Task: estimate the HSE06 hybrid DFT result for Hf2VMo2 (space group #166) (+3.6% strain along the [11-20] axis, no transverse cell relaxation).
Answer: electronic density of states near the Fermi level (within about 0.2 eV) 0.734 states/eV per atom, strain energy Es 14.45 meV per atom and uniaxial stress (tension positive) 6.914 GPa

Task: estimate the GGA-PBEsol result for Zr2N (space group I41/amd) (+3% biaxial strain in the (001) plane).
Answer: lowest optical phonon frequency at Γ (imaginary shown as negative) 163.2 cm⁻¹